Crystal & Symmetry & Case & Theory & Remark & Result \\
\hline
reaction Ru(EtCp)(dmpd)* + O* → Ru(CH3C(CH2)CHC(CH2)CH2)(EtCp)* + OH* on Ru(10-15) precovered with 5.9 O per nm² & - & 1.69 nm² cell, dmpd: 2,4-dimethylpentadienyl & optB88-vdW//rev-vdW-DF2 & the same calculation in rev-vdW-DF2 missed its lab check on clean surfaces' barriers; the layer rearranges into a higher form than its reference, and a lower one may exist; the barrier may be far too high, as the path may not begin at the reactant's lowest pose; the search may have missed a lower arrangement of the layer & barrier height from the separately adsorbed reactants 2.52 eV \\
single Cl atom on free-standing 1H-MoS₂ (monolayer), O_S substitutional defect on the upper face & - & - & r2SCAN+rVV10 & barely checked against measurements & binding energy at the most stable site (relative to the free atom, positive if bound) 0.83 eV; adsorption energy vs ½ Cl₂ at the lowest-energy site 0.46 eV; energy of the deepest site relative to adsorption on the pristine sheet 0.00 eV \\
cubic purple gold (AuAl₂) & Fm3̄m & unsupported (100) film with a thickness of 1.7 nm, made, 11 atomic layers, both faces Al-terminated & PBEsol on rescaled r2SCAN geometries & not checked against measurements & energy ΔE above the bulk crystal at T = 0 K with Al metal as the reservoir for atoms in excess of stoichiometry 0.217 eV per atom; E_excess/A_nominal at 0 K (surplus atoms vs. metallic Al) 1.64 J/m2 \\
Ga₂O₃ with an amorphous structure & - & H atom (neighbours Ga at 1.55 Å (which has 4 O); nearest O at 2.52 and 2.56 Å) at an O vacancy with one H 3.0 Å away (charge 0; as H on metal; the missing O was bonded to 3 Ga; the metals nearest to the vacant site are Ga at 1.2 Å, Ga at 1.8 Å, Ga at 2.5 Å, Ga at 3.1 Å and Ga at 3.2 Å) & LAK on r2SCAN geometries & not checked against measurements; a learned potential made the glass; this form is never the stable one in HSE06 & ¹H isotropic hyperfine parameter a 16.3 MHz; principal ¹H hyperfine coupling constant of least magnitude 14.1 MHz; principal hyperfine parameter A_ii of ¹H (second largest in magnitude) 15.3 MHz; ¹H A-tensor principal value (largest by absolute value) 19.7 MHz \\
reaction Ni(EtCp)* → Ni(cyclo[C(CHCH3)CHCHCHCH])* + H* on Al-terminated NiAl(100) & - & - & rev-vdW-DF2 & this method puts whole depositions too far uphill & ΔE_rxn (species adsorbed separately) -0.25 eV \\
wurtzite AlN with 16.7% Zn and 16.7% Si on the cation sublattice & - & (0001) film at 0% biaxial strain, one quasi-random Al32Zn8Si8N48 cell, lowest unconstrained path found for polarization reversal in 48 formula units & HSE06 on r2SCAN+rVV10 geometries & - & calculated bandgap energy (at the transition state) 3.65 eV \\
bare tetragonal SrTiO3(001), TiO2-ended & - & ordered monolayer of the sulfonic acid C4H10O3S (R-SO3H → RSO3* + H*, R = butyl, H* on a surface anion) & rev-vdW-DF2 & not checked against measurements; a small difference, which magnifies errors & reaction energy ΔE_r per molecule inserted into the monolayer (from 2.20 to 3.30 molecules/nm², negative if downhill) -3.1 eV; reaction energy ΔE_r per molecule inserted into the monolayer (from 3.30 to 4.95 molecules/nm², negative if downhill) -0.8 eV \\
a-GaZnO (Ga:Zn = 5:1) & - & O atom (neighbours Ga at 1.84 Å (which has 3 O), Ga at 1.86 Å (4 O), Zn at 1.87 Å (4 O); 2.96 Å from the defect) at an O vacancy (charge 0; the missing O was bonded to 3 Ga; nearest metals Ga at 1.5 Å, Ga at 1.6 Å, Ga at 2.2 Å, Ga at 3.4 Å and Ga at 3.7 Å), 1 eV broadening, energy scale calibrated to ZnO's measured peak & r2SCAN with half a core hole & such values missed their lab check; a learned potential made the glass & photon energy at which the O K-edge absorption cross section first reaches 0.25 Mb 532.83 eV; centre of gravity of the oxygen K-edge X-ray absorption spectrum over 528–548 eV 539.31 eV; energy position of peak 1 of 2 in the O K-edge X-ray absorption near-edge structure 535.6 eV; energy of the 2nd of 2 peaks in the O K-edge XANES 543.8 eV \\
gas-phase protolysis Ti(CH3)2Cp2 + CH3OH → Ti(CH3O)(CH3)Cp2 + CH4 & - & - & ωB97M-V//ωB97X-D3(BJ) & - & ratio of the Eckart tunneling-corrected to the uncorrected rate constant for the highest TS at 100 °C 1.7; ratio of the Eckart tunneling-corrected to the uncorrected rate constant for the highest TS at 200 °C 1.4; ratio of the Eckart tunneling-corrected to the uncorrected rate constant for the highest TS at 300 °C 1.2; ratio of the Eckart tunneling-corrected to the uncorrected rate constant for the highest TS at 400 °C 1.2 \\
As vacancy with extra H near the As-terminated GaAs(001)/Al₂O₃ interface & - & 0.7 Å into the GaAs from interface 1, the upper As-terminated (001) face of GaAs against Al2O3 & DFT-HSE06 & one site in one model; its depth differs with its charge & total spin moment in charge state +1 1 μB; length of the shortest bond formed by the H atom, with Al, charge state +1 1.666 angstrom; q_IAO(H), charge state +1 -0.23 e; maximum Hirshfeld spin moment on a single atom (Ga), charge state +1 0.41 μB \\
BN & F-43m & Mg on B's site next to Mg on B's site, in its lowest form at each charge & DFT-HSE06 & the pair may not be bound; not checked against measurements & ΔE^f (q = -2, E_F = E_v, hydrostatic, ΔV/V_0 = -1.5%) 798 meV; ΔE^f (q = -2, E_F = E_v, hydrostatic, ΔV/V_0 = +1.5%) -785 meV; ΔE_f at -2% biaxial strain in the (001) plane, lowest-energy defect orientation, q = -2, E_F = E_VBM 1278 meV; ΔE_f at +2% biaxial strain in the (001) plane, lowest-energy defect orientation, q = -2, E_F = E_VBM -2094 meV; strain-induced shift in formation energy for the lowest-energy defect orientation, uniaxial stress along [110], -1% strain, q = -2, E_F = E_VBM 219 meV; strain-induced shift in formation energy for the lowest-energy defect orientation, uniaxial stress along [110], +1% strain, q = -2, E_F = E_VBM -534 meV \\
ferroelectric o-phase (Pca21) ZrO₂ (111) layer between two grounded Ru (0001) contacts & - & 6 cation planes thick, hcp Ru strained to fit the film, abrupt single-domain model, polarization counted from cubic fluorite, with 1/2 O added for each outermost cation at its top interface, polarized away from the top interface, planes counted from the interface that the polarization points away from & r2SCAN+rVV10 & not checked against measurements & layer-projected DOS at the Fermi energy, cation layer 1 0.017 per eV per cation; layer-projected DOS at the Fermi energy, cation layer 2 0.00086 per eV per cation; layer-projected DOS at the Fermi energy, cation layer 3 6.8e-05 per eV per cation; layer-projected DOS at the Fermi energy, cation layer 4 0.00026 per eV per cation; layer-projected DOS at the Fermi energy, cation layer 5 0.0050 per eV per cation; layer-projected DOS at the Fermi energy, cation layer 6 0.10 per eV per cation \\
diamond (carbon) & - & beryllium-magnesium pair (BeC–MgC), charge -1, spin 1/2, about Cs symmetry, nucleus: C with 4 C at 1.53 to 1.55 Å, 2.38 Å from the atom with the most spin, mean of 2 alike & DFT-HSE06 & - & isotropic ¹³C hyperfine coupling constant 27.3 MHz; dipolar ¹³C hyperfine coupling constant T (A∥ = a_iso + 2T) 4.70 MHz; integrated spin magnetization in the atom's Voronoi volume 0.035 electrons; s-orbital spin population in the atom's PAW sphere 0.004 electrons; N_p↑ − N_p↓ in the atom's PAW sphere 0.023 electrons \\
amorphous Ga-Zn oxide (Ga:Zn = 1:2) & - & Ga atom (bonded to 4 O; 3.21 Å from the defect) at an O vacancy (charge +2; the missing O was bonded to 1 Ga and 2 Zn; nearest metals Zn at 1.9 Å, Ga at 2.2 Å, Zn at 2.6 Å, Ga at 3.2 Å and Ga at 3.9 Å) & DFT-r2SCAN & not checked against measurements; a learned potential made the glass; includes a lasting rearrangement of the glass; without the cell's charged background, about 0.2 eV higher per unit of positive charge; with the core hole its sign may differ & Ga 1s XPS binding energy shift (initial-state approximation) referenced to the mean of all Ga sites in the defect-free film 0.22 eV; initial-state Ga 1s core-level binding energy shift relative to the same atom in the defect-free structure 0.36 eV \\
InHF₂ + AlH₃ → InH₂F + AlH₂F (gas-phase ligand exchange) & - & - & r2SCAN-D4//ωB97X-D3(BJ) & not checked against measurements & Δ_rH(298 K) -132.4 kJ mol⁻¹ \\
O atom transfer from adsorbed CH₃C(O)CHC(CH₂)O to the Al-terminated Ni₂Al₃(101̄1) surface, leaving CH₃CCHC(CH₂)O* & - & - & RPBE//rev-vdW-DF2 & not checked against measurements & ΔE_rxn (species adsorbed separately) -0.84 eV \\
KTaO3 & Pm-3m & cubic perovskite structure, in tension along [111], other stresses relaxed & DFT-r2SCAN & run without spin, though a magnetic state lies lower at the highest stress; past the first instability in r2SCAN & frequency of the softest non-translational phonon mode in a small supercell under 1% tensile strain (negative values denote imaginary modes) -0.76 THz; frequency of the softest non-translational phonon mode in a small supercell under 2.5% tensile strain (negative values denote imaginary modes) -2.35 THz; frequency of the softest non-translational phonon mode in a small supercell under 5% tensile strain (negative values denote imaginary modes) -3.95 THz; frequency of the softest non-translational phonon mode in a small supercell under 10% tensile strain (negative values denote imaginary modes) -6.40 THz; frequency of the softest non-translational phonon mode in a small supercell under 17.5% tensile strain (negative values denote imaginary modes) -10.32 THz; frequency of the softest non-translational phonon mode in a small supercell under 27.5% tensile strain (negative values denote imaginary modes) -15.35 THz \\
a-GaZnO (Ga:Zn = 1:5) & - & O atom (bonded to 1 Ga and 2 Zn; 2.99 Å from the defect) at interstitial H (charge -1; as H on metal; nearest metals Zn at 1.7 Å, Zn at 1.8 Å, Zn at 2.9 Å, Zn at 3.0 Å and Ga at 3.1 Å) & HSE06 on r2SCAN geometries & such values missed their lab check; a learned potential made the glass; usually not the lowest form at this charge & nuclear quadrupole coupling constant C_Q of ¹⁷O 4.80 MHz \\
hydroxyl-covered monoclinic ZrO₂(1̄11) with a bridging OH density of 4.5 × 10¹⁴ cm⁻² & - & C atom (in C4H13HfN2O; bonded to 3 H and N; one of 4 alike) of the adsorbed product of the step O-Hf(NMe2)3* + H2O → O-Hf(NMe2)2(OH)* + HNMe2 (earlier: Hf(NMe2)4 binds at O-H and loses NMe2 as HNMe2), coverage 0.75 per nm² & r2SCAN ΔSCF on r2SCAN+rVV10 geometries & its lab check passed, but had no case like this; the product may have lower forms & C 1s binding energy (referenced to the vacuum level of the adsorbate-free surface, calibrated to one measured line) 290.07 eV \\
the reaction HCOOH* → HCO* + OH* on Ir(111) precovered with 2.9 CH2CHCH2 per nm² & - & 1.03 nm² cell & harmonic transition-state theory on r2SCAN+rVV10//rev-vdW-DF2 & the same calculation in rev-vdW-DF2 missed its lab check on clean surfaces' barriers; any barrier to entering the layer is left out & log10 of the reactive sticking probability at 300 °C, assuming no blocking by the layer -0.1 \\
cleavage of SiH₄* into SiH₃* and H* on CoSi(100) with Co/Si termination and 1.9 preadsorbed EtCp per nm² & - & 1.56 nm² cell & harmonic transition-state theory on RPBE//rev-vdW-DF2 & the saddle has no imaginary mode on a rigid slab; the saddle is mainly another motion than the bond's breaking & log10 of the reverse reaction rate per site in s⁻¹ at unit coverages and 300 °C 10.5; log10 of the reactive sticking probability at 300 °C, assuming no blocking by the layer -0.1 \\
the aqueous cleavage of the Si-O bond of Si(OH)3-OH by OH⁻ & - & no further explicit waters, etchant at 1 mol/L, associative path & LC-ωPBE-D3(BJ)/SMD//B3LYP-D4 & this method missed its lab check; the change with temperature is unreliable; with so few waters the barrier may be far off & log10 of the per-bond transition state theory rate in s⁻¹ at 80 °C in 1 M etchant 3.9 \\
Zr(CH₃)₃Cl + Al(CH₃)₃ → Zr(CH₃)₄ + Al(CH₃)₂Cl (gas-phase ligand exchange) & - & - & r2SCAN-D4//ωB97X-D3(BJ) & not checked against measurements & Δ_rH(298 K) 42.5 kJ mol⁻¹ \\
hexagonal niobium disilicide (NbSi₂) & P6₂22 & interstitial magnesium (Mgᵢ) & PBEsol on r2SCAN geometries & not checked against measurements; it pushes an atom of Si off its site & dissolution energy of Mg, referenced to bulk Mg 4.64 eV \\